First-principles data

1. gaseous ZrCp(OH)3, name: (cyclopentadienyl)trihydroxozirconium: G0W0@ωB97X-D3(BJ)//ωB97X-D3(BJ) (remark: not checked against measurements) IE of occupied level 13, numbered from the top with degenerate levels merged 27.2 eV, IE of occupied level 14, numbered from the top with degenerate levels merged 29.2 eV, IE of occupied level 15, numbered from the top with degenerate levels merged 37.0 eV
2. gaseous MoH(CO), name: carbonylhydridomolybdenum: G0W0@ωB97X-D3(BJ)//ωB97X-D3(BJ) (remark: not checked against measurements) IE of occupied level 7, numbered from the top with degenerate levels merged 16.7 eV, IE of occupied level 8, numbered from the top with degenerate levels merged 17.1 eV, IE of occupied level 9, numbered from the top with degenerate levels merged 19.9 eV, IE of occupied level 10, numbered from the top with degenerate levels merged 36.1 eV
3. the aqueous cleavage of the Si-Si bond of SiHF-Si on an edge of a ten-atom cage cut from silicon and capped with H, as on a (100) face (a cluster model of silicon) by F⁻ with NH4⁺, 3 further explicit waters, etchant at 1 mol/L, its parts already together, associative path: ωB97M-V/C-PCM//B3LYP-D4 (remark: this method missed its lab check; B3LYP-D4 and ωB97M-V disagree, so the saddle may be misplaced) Gibbs energy of activation at 25 °C taken as the largest increase from the reactants or any preceding minimum 54.8 kJ mol⁻¹, log10 k (Eyring, per bond, k in s⁻¹, 25 °C, 1 M preassociated etchant) 3.2
4. (111) surface of iridium with 25% of its fcc hollows occupied by oxygen in a 2×2 superstructure, Cl atom (bonded to Mo, and to Ir of the surface; one of 2 alike) of intact adsorbed MoCl5, coverage 0.98 per nm²: r2SCAN ΔSCF on r2SCAN+rVV10 geometries (remark: not checked against measurements; may be in another magnetic state; at best metastable, as a reacted form is lower; a bond of the surface opens) BE(Cl 2p3/2) + Φ(adsorbate-free surface) − BE(Cl 2p3/2, Cl bonded to H in HCl gas) -4.20 eV, Cl 2p3/2 BE shift, initial-state part (adsorbate-free surface WF added, reference: Cl bonded to H in gas-phase HCl) 0.52 eV, Cl 2p3/2 BE shift due to final-state effects, referenced to Cl bound to H in HCl vapor (WF of the adsorbate-free surface added to the BE) -4.72 eV
5. monoclinic hafnia, defect pair of Ta incorporated on the Hf sublattice and Lu incorporated on the Hf sublattice, charge +1, spin 1/2, about C1 symmetry, nucleus: O with 3 Hf at 2.06 to 2.16 Å, 2.65 Å from the atom with the most spin: r2SCAN on HSE06 geometries site spin magnetisation (Voronoi-cell integration) 0.090 electrons
6. 4H-SiC (P63mc), Cl on C's site next to Sc on Si's site, 4H polytype, charge -2, C1 symmetry, atom: the defect's Cl, with 3 Si and 1 Sc as neighbours: PBEsol at r2SCAN's lattice Einstein frequency along the stiffest axis (all other atoms fixed) 346 1/cm
7. SiH2Cl adsorbed on Si-terminated tetragonal WSi2(112) precovered with 16.9 F per nm², 1.24 nm² cell: RPBE//rev-vdW-DF2 (remark: the same calculation in rev-vdW-DF2 missed its lab check on clean surfaces; the surface itself rearranges; the layer rearranges into a lower form than its reference; the layer has a lower arrangement that the search missed; may include a further rebuilding of the surface) reaction energy to form it from the gases SiH4, HCl and H2 0.49 eV, shift in adsorption energy vs. the clean surface (positive if weaker) 1.69 eV
8. pristine Cu(100), C atom (bonded to H and 2 C, and to Cu of the surface; one of 5 alike) of intact adsorbed aniline, coverage 0.99 per nm²: PBEsol ΔSCF on r2SCAN+rVV10 geometries (remark: its lab check passed, but had no case like this) BE(C 1s) relative to the Fermi edge with single-line experimental calibration 284.78 eV
9. bare Ru(10-10), ordered monolayer of the carboxylic acid C5H10O2 (R-COOH → RCOO* + ½ H2, R = butyl): rev-vdW-DF2 (remark: not checked against measurements; a small difference, which magnifies errors) energy change per molecule added on taking the packing density from 3.49 to 4.36 per nm² (negative if energy is released) -2.2 eV
10. tetragonal HfAl3 (I4/mmm, no. 139), substrate-free layer, 0.94 nm thick, parallel to the (112) plane, D022 structure, 4 atomic layers: RPBE on rescaled r2SCAN geometries Fermi-level DOS per atom 0.454 states/(eV atom)
11. hexagonal SiC (4H, P6₃mc) with 1.3×10²¹ Mg atoms/cm³ occupying 2.78% of the C positions, periodic array of neutral dopants, site beside 4 Si (quasi-cubic), at the undoped r2SCAN lattice, site symmetry 1, no spin-orbit coupling: TASK on r2SCAN geometries (remark: not checked against measurements; another form is close in energy, and other methods may prefer it; other states lie between the host-like edges) calculated doping-induced change in the separation of the host-like conduction and valence band edges 0.282 eV
12. clean β-Si3N4(10-10) slab, surface Si atom (bonded to 3 N, and to C of the adsorbate; 0.5 Å above the adsorbate-free surface's top heavy atom; one of 2 alike) beside reacted AlMe3 (split into CH3Al (on N) and 2 × CH3 (on Si)), coverage 0.76 per nm²: r2SCAN+rVV10 (remark: other products may be lower) smallest bonded Si–N distance 1.72 Å, length of the longest silicon–nitrogen bond 1.79 Å, surface–adsorbate Si–C bond length 1.84 Å
13. surface obtained from clean α-Al2O3(1-102) by exchanging 0.8 O/nm² for 2 F apiece, 1.22 nm² cell: r2SCAN+rVV10 average Bader charge on added F atoms coordinated to 3 Al -0.92 e, average F–Al bond length of added F bonded to 3 Al 2.006 Å
14. SiHCl3 on Co/Si-terminated CoSi(100) with 13.7 preadsorbed Si atoms per nm², 1.17 nm² cell: RPBE//rev-vdW-DF2 (remark: the same calculation in rev-vdW-DF2 missed its lab check on clean surfaces; a pose with a barely broken bond is lower; an adsorbed state may be short-lived; it may split as it lands; it binds differently on the clean surface) shift in adsorption energy vs. the clean surface (positive if weaker) 0.24 eV
15. aqueous HF-assisted peracetic acid oxidation of the Si-Si bond of SiH(SiH3)(OH)-SiH3, a cluster model for silicon, 3 further explicit waters, etchant at 1 mol/L, its parts already together, multistep oxidation: ωB97M-V/SMD//B3LYP-D4 (remark: this method missed its lab check) Gibbs energy of activation at 25 °C taken as the largest increase from the reactants or any preceding minimum 81.9 kJ mol⁻¹, log10 k (Eyring, per bond, k in s⁻¹, 25 °C, 1 M preassociated etchant) -1.6
16. glassy Ga2O3, O atom (bonded to 3 Ga; 3.90 Å from the defect) at an O vacancy (charge +2; the missing O was bonded to 4 Ga; nearest metals Ga at 2.1 Å, Ga at 2.1 Å, Ga at 2.3 Å, Ga at 2.4 Å and Ga at 3.1 Å): r2SCAN (remark: not checked against measurements; a learned potential made the glass; without the cell's charged background, about 0.2 eV higher per unit of positive charge; with the core hole its sign may differ) initial-state O 1s core-level shift (CLS) from the mean O binding energy in the defect-free film 0.16 eV, change in the atom's initial-state O 1s binding energy on introducing the defect 0.24 eV
17. hexagonal indium nitride, Au in an interstitial position, with the pure elements as reservoirs: HSE06 (remark: an unsure finite-size correction; a lower state may be missing; not checked against measurements) defect formation energy at mid-gap 3.04 eV, stable charge state q at midgap EF 1 e, formation energy E_f of the defect with charge +1 for a Fermi level at the top of the valence band 2.70 eV
18. amorphous phase of In-Ga-Zn-O with 1:2:1 cation stoichiometry, O atom (bonded to 2 In and 1 Zn; 2.78 Å from the defect) at an O vacancy (charge +2; the missing O was bonded to 2 Ga and 2 Zn; nearest metals Ga at 2.1 Å, Zn at 2.2 Å, Zn at 2.5 Å, Ga at 2.6 Å and Ga at 3.4 Å): r2SCAN (remark: such values missed their lab check; a learned potential made the glass) ¹⁷O C_Q 5.16 MHz, quadrupolar asymmetry parameter ηQ 0.56
19. Ni(CH2CHCH2)2 adsorbed on Ni/Si-terminated NiSi(111) precovered with 2.6 Si per nm², 1.16 nm² cell: rev-vdW-DF2 (remark: this method missed its lab check on clean surfaces) surface binding energy of the adsorbate, Eb (negative if bound) -1.78 eV, shift in adsorption energy vs. the clean surface (positive if weaker) 1.42 eV
20. amorphous Al2O3 on amorphous InGa3Zn2O8, O atom (bonded to 3 Al at 1.77 to 1.84 Å; 3.1 Å from the defect's centre; 3.4 Å into the amorphous Al2O3 from the interface) at an O vacancy (charge 0; 1.2 Å into the amorphous Al2O3 from the interface) in a stack: HSE06 ΔSCF (remark: atoms' shifts narrowly missed their lab check; one small model of the interface; includes a wider rearrangement of the stack; atoms move off their sites) O 1s core-level shift with respect to the mean binding energy in the interior of a-Al2O3 without the defect 0.05 eV
21. bilayer of GaSe-type Ga2SSe (Se-Ga-Ga-S from the bottom) on GaS with its upper layer shifted 1/6 of the cell's long diagonal from AbbA AbbA stacking, sites lettered from the bottom, anions in capitals, strained to a common lattice, AbbA BccB is at 1/3: r2SCAN+rVV10 (remark: not checked against measurements) E − E(AbbA BccB) 36.90 meV per unit cell, interlayer spacing d (between the facing atomic planes) 3.615 Å, electrostatic potential step Δφ across the slab (vacuum above minus below) -225.8 mV
22. distorted cubic TaN(100) without adsorbates, C atom (bonded to 3 H and C; one of 2 alike) of intact adsorbed AlMe2(OiPr), coverage 0.65 per nm²: r2SCAN ΔSCF on r2SCAN+rVV10 geometries (remark: its lab check passed, but had no case like this; the thin slab distorts; the surface is metastable, as it has a lower form; the slab is probably too thin, so it may be 0.4 eV off; the hole is probably overscreened in this small cell) BE(C 1s) relative to the Fermi edge with single-line experimental calibration 285.95 eV
23. (101) surface of α-cristobalite SiO2 with 4.9 Q³ silanols/nm², band of the antisymmetric Si-O stretch of O bonded to Mg and two Si (one mode per cell) at the reacting site after the step Mg-O-H* + HfCl4 → Mg-O-HfCl3* + HCl (earlier: MgCp2 binds at O-H and loses Cp as CpH, then H2O replaces the grafted group's Cp with OH, releasing CpH), 1.6 nm² cell: rev-vdW-DF2 (remark: such values missed their lab check in r2SCAN+rVV10; the product may have lower forms) harmonic vibrational frequency 973 1/cm
24. tetragonal (P4mm) PbZr0.5Ti0.5O3(001) sandwiched between short-circuited Au(001) electrodes, 17 cation planes thick, ending in PbO, ordered alloy, fcc Au strained to fit the film, abrupt single-domain model: PBEsol with a finer k-mesh on r2SCAN+rVV10 geometries (remark: the same calculation in r2SCAN+rVV10 missed its lab check; includes any change in the interface's bonding) ΔΦB for electrons (P away from electrode − P toward electrode) 1.08 eV
25. a-InGaO (In:Ga = 1:5), Ga atom (bonded to 4 O; 3.49 Å from the defect) at interstitial H (charge -1; as a hydroxyl; nearest metals Ga at 2.4 Å, In at 2.6 Å, Ga at 2.6 Å, Ga at 2.9 Å and In at 3.2 Å): HSE06 on r2SCAN geometries (remark: such values missed their lab check; a learned potential made the glass; metals trap two of the electrons, and in HSE06 such forms are almost never as stable as charge +1; includes a lasting rearrangement of the glass; the sign means little, as η is near 1) C_Q(⁷¹Ga) 12.3 MHz
26. Mo(111) surface reaction step Al(CH3)3I(s) + MoO2I(s) → Al(CH3)2I(s) + MoO2(CH3)I(s), with (s) denoting an adsorbed surface species: harmonic transition-state theory on rev-vdW-DF2 (remark: this method missed its lab check on barriers; the path may rise further; only an estimate, as no saddle converged) log10 of the reverse reaction rate per site in s⁻¹ at unit coverages and 300 °C -8.2
27. perovskite SrZrO3 with 1 Zn_Zr and 2 Nb_Zr substitutions in 8 formula units, lowest arrangement found, stress-free, space group P-1, pseudocubic axes a ≤ b ≤ c: LDA (remark: the same calculation in r2SCAN+rVV10 missed its lab check) soft-mode frequency along the a axis 159 1/cm, soft-mode frequency ωs in the b direction 171 1/cm, soft TO mode frequency for E ∥ c 92 1/cm, soft-mode fraction of the ionic dielectric constant along a 0.10, soft-mode share of the b-axis lattice permittivity 0.11, soft-mode fraction of the ionic dielectric tensor component ε_ion,cc 0.12
28. amorphous Ta3N5, reaction Ta-N + HCl → Ta-Cl + H-N of one molecule with one Ta-N bond, at one 1.97 Å bond picked for a low transition state, with the attacked Ta bonded to 5 N, and the leaving N to 3 Ta at angles of 100° and 135° to the bond: r2SCAN on r2SCAN+rVV10 geometries (remark: the same calculation in r2SCAN+rVV10 missed its lab check on reaction energies; a learned potential made the glass; other bonds change too; the search is unsure in glasses with a metal; the molecule falls apart with no barrier; the attacked bond doesn't fully break) reaction energy relative to the gas-phase molecule and the pristine glass (negative = exothermic) 0.38 eV
29. intermediate of HF-mediated Ti-N bond scission in TiF3-NHTi(OH)3 (cluster model of the surface oxide on Ti nitride) in water, 3 further explicit waters, etchant at 1 mol/L, a path on which the metal first binds the new group; at this point: with the bond whole and a new group other than water on the metal: ωB97M-V/SMD//B3LYP-D4 Wiberg bond order between the central Ti and the leaving N 0.41, IAO-derived charge of the titanium center 1.64 e, net atomic charge of the leaving N from IAO population analysis -0.94 e, Wiberg bond order of the new Ti–O bond 0.35
30. interstitial hydrogen in amorphous tin zinc oxide (Sn:Zn = 1:1), 155-atom sample no. 2: r2SCAN + transition-state theory (remark: a learned potential made the glass; not checked against measurements) H/D diffusivity ratio, DH/DD, at 100 °C 1.0, H/D diffusivity ratio, DH/DD, at 200 °C 1.1, H/D diffusivity ratio, DH/DD, at 300 °C 1.1, H/D diffusivity ratio, DH/DD, at 400 °C 1.2
31. aqueous cleavage of the Si-Si bond of SiF3-SiH2PH2 (a cluster model of phosphorus-doped silicon) by water, 3 further explicit waters, in pure water, associative path: r2SCAN-D4/SMD//B3LYP-D4 (remark: this method missed its lab check; the change with temperature is unreliable) decadic logarithm of the Eyring–Polanyi rate per bond in s⁻¹ at 80 °C in neat water -0.6, decadic logarithm of the Eyring–Polanyi rate per bond in s⁻¹ at 160 °C in neat water 0.4
32. a-GaZnO (Ga:Zn = 1:5), Zn atom (bonded to 3 O; to 4 O without the defect; 3.60 Å from the defect) at an O vacancy (charge +2; the missing O was bonded to 5 Zn; nearest metals Zn at 2.3 Å, Zn at 2.3 Å, Zn at 2.4 Å, Zn at 2.6 Å and Zn at 2.7 Å): LAK on r2SCAN geometries (remark: such values missed their lab check; a learned potential made the glass; includes a lasting rearrangement of the glass) ⁶⁷Zn quadrupole coupling C_Q (eQV_zz/h) 53.1 MHz